Calculated properties

| formula | method | remark | result |
|---|---|---|---|
| adsorbed Mn monomer on Ru(0001) stretched biaxially by 1.5% | DFT (PBEsol) | not checked against measurements | hopping diffusion barrier in the easiest direction 0.232 eV |
| single Re atom adsorbed on Ta(110) | RPBE | the same calculation in r2SCAN+rVV10 missed its lab check on barriers | hopping diffusion barrier in the easiest direction 0.858 eV |
| a single Cl adatom on W(100) | RPBE | the same calculation in r2SCAN+rVV10 missed its lab check on barriers; the search for paths was incomplete | hopping diffusion barrier in the easiest direction 0.266 eV; hopping diffusion barrier in the second easiest direction 0.266 eV |
| a single Ni adatom on Mo(110) under 3% of biaxial tension | r2SCAN+rVV10 | not checked against measurements | hopping diffusion barrier in the easiest direction 0.411 eV |